* infinite-layer SrFeO2 in P4/mmm, double counting: following, kelvin: 600: PBEsol+DMFT at 600 K magnetic-ion contribution to the states at the poorer edge of that gap 74 %